First-principles data

C14H18Cl2N2O2 (P-1) by r²SCAN+rVV10 => magnitude of the N quadrupole coupling constant 1.30 MHz, highest pure quadrupole resonance frequency of nitrogen 1.05 MHz, zz component of the Cl electric-field-gradient tensor in its principal axis system -2.51 ×10²¹ V/m², asymmetry parameter of the electric field gradient at Cl 0.82, magnitude of the Cl quadrupole coupling constant 4.96 MHz, highest pure quadrupole resonance frequency of chlorine 2.74 MHz
Bi<sub>2</sub>Cu<sub>2</sub>ZrO<sub>4</sub>S<sub>2</sub> (I4/mmm) by r²SCAN => magnitude of the Cu quadrupole coupling constant 4.71 MHz, highest pure quadrupole resonance frequency of copper 2.36 MHz, zz component of the Zr electric-field-gradient tensor in its principal axis system 1.68 ×10²¹ V/m², asymmetry parameter of the electric field gradient at Zr 0.00, magnitude of the Zr quadrupole coupling constant 7.14 MHz, highest pure quadrupole resonance frequency of zirconium 2.14 MHz